DFT results

V$_6$In$_2$N (space group Fm$\bar{3}$m) | PET-OMAD-S (machine-learned potential) | VRH shear modulus G 51.31 GPa | isotropic Young's modulus in the Voigt–Reuss–Hill (VRH) scheme 141.1 GPa | C$_{11}$ 208.5 GPa | C$_{12}$ 177.6 GPa | C$_{44}$ 107.8 GPa | Poisson's ratio (Voigt–Reuss–Hill average) 0.375
NaIrSe$_2$ (space group R$\bar{3}$m) | PET-OMat-S+D3(BJ) (machine-learned potential) | VRH shear modulus G 37.07 GPa | isotropic Young's modulus in the Voigt–Reuss–Hill (VRH) scheme 94.11 GPa | C$_{11}$ 167.5 GPa | C$_{12}$ 52.79 GPa | C$_{13}$ 40.28 GPa | C$_{33}$ 70.27 GPa
beta-TeO$_3$, 4 GPa | DFT (PBEsol) | VRH shear modulus G 105.4 GPa | isotropic Young's modulus in the Voigt–Reuss–Hill (VRH) scheme 244.2 GPa | C$_{11}$ 224.5 GPa | C$_{12}$ -0.72 GPa | C$_{13}$ 100.9 GPa | C$_{33}$ 289.4 GPa
SrCd2O3 (space group Immm) | DFT (PBEsol) | VRH shear modulus G 38.04 GPa | isotropic Young's modulus in the Voigt–Reuss–Hill (VRH) scheme 101.8 GPa | Poisson's ratio (Voigt–Reuss–Hill average) 0.337 | longitudinal wave velocity of the polycrystalline aggregate 4.806 km/s | transverse elastic wave velocity in the polycrystal 2.381 km/s | Debye temperature (elastic) 323.6 K
MgZnGeO$_4$ (space group Imma) | rigid-ion Morse (force field) | VRH shear modulus G 78.11 GPa | isotropic Young's modulus in the Voigt–Reuss–Hill (VRH) scheme 203.7 GPa | Poisson's ratio (Voigt–Reuss–Hill average) 0.304 | longitudinal wave velocity of the polycrystalline aggregate 7.322 km/s | transverse elastic wave velocity in the polycrystal 3.886 km/s | Debye temperature (elastic) 592.7 K
CdZn$_5$S$_5$Se (space group P3m1) | PET-MAD-S 1.6 (machine-learned potential) | VRH shear modulus G 28.47 GPa | isotropic Young's modulus in the Voigt–Reuss–Hill (VRH) scheme 75.07 GPa | C$_{11}$ 108.2 GPa | C$_{12}$ 51.87 GPa | C$_{13}$ 42.08 GPa | C$_{33}$ 132.0 GPa
ScPtAs (space group F$\bar{4}$3m) | WC | VRH shear modulus G 47.23 GPa | isotropic Young's modulus in the Voigt–Reuss–Hill (VRH) scheme 126.3 GPa | C$_{11}$ 172.8 GPa | C$_{12}$ 106.9 GPa | C$_{44}$ 60.12 GPa | Poisson's ratio (Voigt–Reuss–Hill average) 0.337
Hf$_6$MoWCo$_4$ (space group I4/mmm) | PET-OMat-S (machine-learned potential) | VRH shear modulus G 57.71 GPa | isotropic Young's modulus in the Voigt–Reuss–Hill (VRH) scheme 154.4 GPa | C$_{11}$ 254.7 GPa | C$_{12}$ 130.6 GPa | C$_{13}$ 105.2 GPa | C$_{33}$ 237.6 GPa